Calculated properties

Calculations on Cd₂UWO₈ (Cmmm) with HSE yield a theoretical smallest direct band-gap energy Eg,dir of 3.48 eV, a theoretical fundamental gap including spin–orbit effects of 3.15 eV and a theoretical direct gap Eg,dir with spin-orbit coupling included of 3.25 eV.